First-principles data

tetragonal Ag2Ru5 [I4/mmm] / DFT-r2SCAN / lowest optical phonon frequency at Γ (imaginary shown as negative): 70.56 cm⁻¹
tetragonal PbSiGe6 [I-4] / PET-OMAD-S (machine-learned potential) / V/N: 24.3 Å³ per atom
RuPtGeSi [Pmc21] / DFT-PBEsol / V/N: 14.6 Å³ per atom
cubic NaLaOsH6 [F-43m] / DFT-HSE06 / lowest optical phonon frequency at Γ (imaginary shown as negative): 136.2 cm⁻¹